Calculated properties

Calculations on rocksalt BaO with 1 Ba replaced by Ca in a supercell of 16 formula units (stress-free) with HSE06 on r2SCAN+rVV10 geometries (remark: not checked against measurements) yield a ΔE_mix vs. 0.937 BaO + 0.063 CaO, both rock salt of 44.8 meV per formula unit.